Calculated properties

neon–gold neutral-atom pair in isolation, lowest-energy electronic solution found, vs. two non-interacting atoms
functional: scalar-relativistic r²SCAN
remark: not checked against measurements
E_int at R = 0.25 Å: 7581.4 eV
E_int at R = 0.3 Å: 4856.0 eV
E_int at R = 0.35 Å: 3260.9 eV
E_int at R = 0.4 Å: 2279.6 eV
E_int at R = 0.45 Å: 1636.0 eV
E_int at R = 0.5 Å: 1192.8 eV

calcium–nickel neutral-atom pair in isolation, lowest-energy electronic solution found, vs. two non-interacting atoms
functional: scalar-relativistic r²SCAN
remark: not checked against measurements
E_int at R = 1.1 Å: 36.56 eV
E_int at R = 1.2 Å: 21.11 eV
E_int at R = 1.3 Å: 11.54 eV
E_int at R = 1.4 Å: 5.768 eV
E_int at R = 1.5 Å: 2.374 eV
E_int at R = 1.6 Å: 0.420 eV

potassium–manganese neutral-atom pair in isolation, lowest-energy electronic solution found, vs. two non-interacting atoms
functional: scalar-relativistic r²SCAN
remark: not checked against measurements
E_int at R = 0.5 Å: 926.9 eV
E_int at R = 0.6 Å: 532.0 eV
E_int at R = 0.7 Å: 294.3 eV
E_int at R = 0.8 Å: 171.0 eV
E_int at R = 0.9 Å: 108.5 eV
E_int at R = 1 Å: 71.53 eV

aluminum–cadmium neutral-atom pair in isolation, lowest-energy electronic solution found, vs. two non-interacting atoms
functional: scalar-relativistic ωB97M-V
remark: not checked against measurements
E_int at R = 0.2 Å: 11141.4 eV
E_int at R = 0.25 Å: 6846.8 eV
E_int at R = 0.3 Å: 4528.6 eV
E_int at R = 0.35 Å: 3159.5 eV
E_int at R = 0.4 Å: 2242.8 eV
E_int at R = 0.45 Å: 1609.7 eV

aluminum–iron neutral-atom pair in isolation, lowest-energy electronic solution found, vs. two non-interacting atoms
functional: scalar-relativistic CCSD(T)
remark: not checked against measurements
E_int at R = 0.45 Å: 927.4 eV
E_int at R = 0.5 Å: 684.2 eV
E_int at R = 0.6 Å: 398.7 eV
E_int at R = 0.7 Å: 247.2 eV
E_int at R = 0.8 Å: 152.9 eV
E_int at R = 0.9 Å: 92.59 eV

rubidium–zirconium neutral-atom pair in isolation, lowest-energy electronic solution found, vs. two non-interacting atoms
functional: scalar-relativistic MP2
remark: not checked against measurements
E_int at R = 2.4 Å: 1.000 eV
E_int at R = 2.6 Å: 0.413 eV
E_int at R = 2.8 Å: 0.079 eV
E_int at R = 3 Å: -0.121 eV

germanium–silver neutral-atom pair in isolation, lowest-energy electronic solution found, vs. two non-interacting atoms
functional: scalar-relativistic ωB97M-V
remark: not checked against measurements
E_int at R = 1.3 Å: 40.83 eV
E_int at R = 1.4 Å: 25.50 eV
E_int at R = 1.5 Å: 15.75 eV
E_int at R = 1.6 Å: 9.407 eV
E_int at R = 1.8 Å: 2.633 eV
E_int at R = 2 Å: -0.204 eV

an isolated pair of neutral H and Hg atoms, lowest electronic state found, relative to the separate atoms
functional: scalar-relativistic r²SCAN
remark: not checked against measurements
E_int at R = 1.3 Å: 1.127 eV
E_int at R = 1.4 Å: 0.211 eV
E_int at R = 1.5 Å: -0.302 eV
E_int at R = 1.6 Å: -0.560 eV

an isolated pair of neutral Fe and Pt atoms, lowest electronic state found, relative to the separate atoms
functional: scalar-relativistic r²SCAN
remark: not checked against measurements; lacks spin-orbit coupling, which matters here
E_int at R = 1 Å: 144.5 eV
E_int at R = 1.1 Å: 87.33 eV
E_int at R = 1.2 Å: 52.97 eV
E_int at R = 1.3 Å: 31.94 eV
E_int at R = 1.4 Å: 18.48 eV
E_int at R = 1.5 Å: 9.761 eV

manganese–germanium neutral-atom pair in isolation, lowest-energy electronic solution found, vs. two non-interacting atoms
functional: scalar-relativistic CCSD(T)
remark: not checked against measurements
E_int at R = 1.8 Å: 1.801 eV
E_int at R = 2 Å: -0.199 eV
E_int at R = 2.2 Å: -1.002 eV

potassium–niobium neutral-atom pair in isolation, lowest-energy electronic solution found, vs. two non-interacting atoms
functional: scalar-relativistic Hartree-Fock
remark: not checked against measurements
E_int at R = 0.25 Å: 8377.5 eV
E_int at R = 0.3 Å: 5532.2 eV
E_int at R = 0.35 Å: 3864.4 eV
E_int at R = 0.4 Å: 2682.3 eV
E_int at R = 0.45 Å: 1912.7 eV
E_int at R = 0.5 Å: 1410.2 eV

tantalum–tungsten neutral-atom pair in isolation, lowest-energy electronic solution found, vs. two non-interacting atoms
functional: scalar-relativistic ωB97M-V
remark: not checked against measurements; lacks spin-orbit coupling, which matters here
E_int at R = 1.1 Å: 153.7 eV
E_int at R = 1.2 Å: 91.19 eV
E_int at R = 1.3 Å: 53.18 eV
E_int at R = 1.4 Å: 29.91 eV
E_int at R = 1.5 Å: 15.82 eV
E_int at R = 1.6 Å: 7.553 eV

yttrium–tantalum neutral-atom pair in isolation, lowest-energy electronic solution found, vs. two non-interacting atoms
functional: scalar-relativistic LDA
remark: not checked against measurements
E_int at R = 0.8 Å: 577.6 eV
E_int at R = 0.9 Å: 352.7 eV
E_int at R = 1 Å: 217.1 eV

silver–tellurium neutral-atom pair in isolation, lowest-energy electronic solution found, vs. two non-interacting atoms
functional: scalar-relativistic MP2
remark: not checked against measurements
E_int at R = 1.5 Å: 28.22 eV
E_int at R = 1.6 Å: 17.31 eV
E_int at R = 1.8 Å: 5.569 eV
E_int at R = 2 Å: 0.611 eV
E_int at R = 2.2 Å: -1.357 eV
E_int at R = 2.4 Å: -1.977 eV

fluorine–bismuth neutral-atom pair in isolation, lowest-energy electronic solution found, vs. two non-interacting atoms
functional: scalar-relativistic CCSD(T)
remark: not checked against measurements
E_int at R = 0.35 Å: 3168.9 eV
E_int at R = 0.4 Å: 2229.2 eV
E_int at R = 0.45 Å: 1609.0 eV
E_int at R = 0.5 Å: 1180.0 eV
E_int at R = 0.6 Å: 659.1 eV
E_int at R = 0.7 Å: 386.4 eV

an isolated pair of neutral Pd and Tl atoms, lowest electronic state found, relative to the separate atoms
functional: scalar-relativistic Hartree-Fock
remark: not checked against measurements
E_int at R = 0.4 Å: 8291.9 eV
E_int at R = 0.45 Å: 5787.4 eV
E_int at R = 0.5 Å: 4166.9 eV
E_int at R = 0.6 Å: 2320.6 eV
E_int at R = 0.7 Å: 1342.4 eV
E_int at R = 0.8 Å: 794.2 eV

an isolated pair of neutral C and Sn atoms, lowest electronic state found, relative to the separate atoms
functional: scalar-relativistic r²SCAN
remark: not checked against measurements
E_int at R = 0.15 Å: 9861.8 eV
E_int at R = 0.2 Å: 5775.9 eV
E_int at R = 0.25 Å: 3607.6 eV
E_int at R = 0.3 Å: 2365.0 eV
E_int at R = 0.35 Å: 1627.3 eV
E_int at R = 0.4 Å: 1168.4 eV

chlorine–manganese neutral-atom pair in isolation, lowest-energy electronic solution found, vs. two non-interacting atoms
functional: scalar-relativistic CCSD(T)
remark: not checked against measurements
E_int at R = 0.2 Å: 8145.3 eV
E_int at R = 0.25 Å: 5160.9 eV
E_int at R = 0.3 Å: 3377.8 eV
E_int at R = 0.35 Å: 2298.9 eV
E_int at R = 0.4 Å: 1608.6 eV
E_int at R = 0.45 Å: 1153.8 eV

beryllium–hafnium neutral-atom pair in isolation, lowest-energy electronic solution found, vs. two non-interacting atoms
functional: scalar-relativistic LDA
remark: not checked against measurements; lacks spin-orbit coupling, which matters here
E_int at R = 2.2 Å: -1.264 eV

Fe + Fe system (two neutral atoms in free space), lowest-energy electronic solution found, vs. two non-interacting atoms
functional: scalar-relativistic ωB97M-V
remark: not checked against measurements
E_int at R = 2 Å: 0.583 eV

carbon–zinc neutral-atom pair in isolation, lowest-energy electronic solution found, vs. two non-interacting atoms
functional: scalar-relativistic CCSD(T)
remark: not checked against measurements
E_int at R = 0.9 Å: 43.62 eV
E_int at R = 1 Å: 27.87 eV
E_int at R = 1.1 Å: 17.51 eV
E_int at R = 1.2 Å: 10.64 eV
E_int at R = 1.3 Å: 6.099 eV
E_int at R = 1.4 Å: 3.298 eV

scandium–zinc neutral-atom pair in isolation, lowest-energy electronic solution found, vs. two non-interacting atoms
functional: scalar-relativistic LDA
remark: not checked against measurements
E_int at R = 1.8 Å: 2.916 eV
E_int at R = 2 Å: 0.951 eV
E_int at R = 2.2 Å: 0.032 eV
E_int at R = 2.4 Å: -0.323 eV
E_int at R = 2.6 Å: -0.382 eV

beryllium–vanadium neutral-atom pair in isolation, lowest-energy electronic solution found, vs. two non-interacting atoms
functional: scalar-relativistic PBE0
remark: not checked against measurements
E_int at R = 0.07 Å: 11605.8 eV
E_int at R = 0.1 Å: 6849.6 eV
E_int at R = 0.125 Å: 4820.6 eV
E_int at R = 0.15 Å: 3567.7 eV
E_int at R = 0.2 Å: 2126.5 eV
E_int at R = 0.25 Å: 1344.9 eV

zinc–osmium neutral-atom pair in isolation, lowest-energy electronic solution found, vs. two non-interacting atoms
functional: scalar-relativistic r²SCAN
remark: not checked against measurements
E_int at R = 0.8 Å: 446.1 eV
E_int at R = 0.9 Å: 266.8 eV

an isolated pair of neutral As and Lu atoms, lowest electronic state found, relative to the separate atoms
functional: scalar-relativistic Hartree-Fock
remark: not checked against measurements
E_int at R = 0.8 Å: 476.0 eV
E_int at R = 0.9 Å: 293.1 eV
E_int at R = 1 Å: 186.0 eV
E_int at R = 1.1 Å: 119.6 eV
E_int at R = 1.2 Å: 77.84 eV
E_int at R = 1.3 Å: 51.39 eV

nickel–krypton neutral-atom pair in isolation, lowest-energy electronic solution found, vs. two non-interacting atoms
functional: scalar-relativistic LDA
remark: not checked against measurements
E_int at R = 0.25 Å: 10260.4 eV
E_int at R = 0.3 Å: 6776.7 eV
E_int at R = 0.35 Å: 4474.4 eV
E_int at R = 0.4 Å: 3077.3 eV
E_int at R = 0.45 Å: 2205.1 eV
E_int at R = 0.5 Å: 1611.3 eV

an isolated pair of neutral Ga and Au atoms, lowest electronic state found, relative to the separate atoms
functional: scalar-relativistic Hartree-Fock
remark: not checked against measurements
E_int at R = 0.35 Å: 8481.4 eV
E_int at R = 0.4 Å: 5801.9 eV
E_int at R = 0.45 Å: 4098.4 eV
E_int at R = 0.5 Å: 2942.9 eV
E_int at R = 0.6 Å: 1542.3 eV
E_int at R = 0.7 Å: 856.7 eV

iron–lanthanum neutral-atom pair in isolation, lowest-energy electronic solution found, vs. two non-interacting atoms
functional: scalar-relativistic Hartree-Fock
remark: not checked against measurements
E_int at R = 0.3 Å: 8959.0 eV
E_int at R = 0.35 Å: 6021.6 eV
E_int at R = 0.4 Å: 4219.2 eV
E_int at R = 0.45 Å: 2985.8 eV
E_int at R = 0.5 Å: 2125.5 eV
E_int at R = 0.6 Å: 1152.3 eV

arsenic–barium neutral-atom pair in isolation, lowest-energy electronic solution found, vs. two non-interacting atoms
functional: scalar-relativistic CCSD(T)
remark: not checked against measurements; less sure, as one determinant describes the pair poorly
E_int at R = 1.6 Å: 21.71 eV

neon–iodine neutral-atom pair in isolation, lowest-energy electronic solution found, vs. two non-interacting atoms
functional: scalar-relativistic CCSD(T)
remark: not checked against measurements
E_int at R = 0.2 Å: 9517.1 eV
E_int at R = 0.25 Å: 5865.0 eV
E_int at R = 0.3 Å: 3889.4 eV
E_int at R = 0.35 Å: 2716.9 eV
E_int at R = 0.4 Å: 1940.3 eV
E_int at R = 0.45 Å: 1402.2 eV

aluminum–hafnium neutral-atom pair in isolation, lowest-energy electronic solution found, vs. two non-interacting atoms
functional: scalar-relativistic CCSD(T)
remark: not checked against measurements
E_int at R = 0.7 Å: 426.8 eV
E_int at R = 0.8 Å: 267.0 eV

an isolated pair of neutral Be and Ti atoms, lowest electronic state found, relative to the separate atoms
functional: scalar-relativistic r²SCAN
remark: not checked against measurements; r2SCAN's free Ti atom has a configuration that isn't the lowest in CCSD(T)
E_int at R = 2 Å: -0.344 eV
E_int at R = 2.2 Å: -0.849 eV